First-principles data

compound & space group & system & method & remark & result \\
\hline
La2ZrN3 & P-3m1 & - & HSE & - & DOS near E$_{F}$ (about ±0.2 eV) 0.199 states/eV per atom; Voigt–Reuss–Hill shear modulus 99.07 GPa; E$_{VRH}$ 249.1 GPa; c$_{11}$ 278.8 GPa; c$_{12}$ 93.34 GPa; c$_{13}$ 118.2 GPa \\
SiGe & R-3m & - & SCAN & - & volume 21.3 Å^3/atom \\
LaRhGa5 & P4/mmm & - & PET-OMAD-S (machine-learned potential) & - & bulk modulus 86 GPa \\
Na2Sb2STe2Se & P1 & - & r²SCAN & - & average electron effective mass 0.19 m_0 \\
NbTlOBr$_{4}$ & No. 5 & under an applied pressure of 2 GPa & r²SCAN & - & calculated band gap 1.12 eV \\
HfZrIn & P4/nmm & -2.4% biaxial strain in the (110) plane & BEEF-vdW & - & calculated band gap 0.00 eV \\
La$_{2}$Gd$_{2}$ON$_{3}$ & No. 6 & - & r²SCAN & without LO-TO splitting & highest phonon wavenumber at q = 0 (without LO–TO splitting) 485 cm⁻¹ \\
GaAuHf & No. 187 & - & r²SCAN & doubtful: the cell's symmetry or starting geometry may have kept it from a lower structure & volume 17.8 Å^3/atom \\
Al$_{4}$PdNiRu$_{4}$ & No. 38 & - & GGA-PBEsol & - & formation energy from the elements -0.41 eV/atom \\
CuTi$_{4}$C$_{2}$Sb & No. 187 & - & GGA-PBEsol & - & formation energy from the elements -0.60 eV/atom \\
Mo$_{2}$CaO$_{4}$ & No. 141 & - & GGA-PBEsol & - & volume 11.3 Å^3/atom \\
CsAuMnTe2 & Cmme & - & PBEsol+U+SOC & not the ground state & largest local magnetic moment (spin contribution) 4.546 μ_B; maximum absolute m$_{orb}$ over all atomic sites 0.011 μ_B \\